Simulation summary

Compound & Space group & Method & Volume per atom [Å3/atom] \\
\hline
FeB-type ZrGe & - & DFT-LDA & 18 \\
Na$_{8}$Tl$_{7}$Ni$_{8}$GeF$_{48}$ & No. 5 & HSE & 14 \\
Zr$_{2}$SeS$_{2}$ & No. 70 & r²SCAN & 22 \\
Fe$_{4}$CoSi & No. 156 & r²SCAN & 11 \\
MgCu$_{2}$Zn$_{9}$ & No. 141 & r²SCAN & 15 \\
SrZn$_{3}$Ga & No. 119 & r²SCAN & 20 \\
Cs$_{2}$Cu$_{2}$TiTe$_{4}$ & No. 21 & r²SCAN+rVV10 & 32 \\
TaV$_{2}$C$_{2}$ & No. 166 & r²SCAN & 11 \\
Pr$_{3}$Pt$_{3}$Sb$_{4}$ & No. 220 & r²SCAN & 25 \\
HgCdTe$_{2}$ & No. 122 & r²SCAN & 35 \\
Pd$_{8}$Ge$_{2}$Sb & No. 12 & r²SCAN & 16 \\
CaPd$_{3}$Ge$_{2}$ & No. 12 & r²SCAN & 18 \\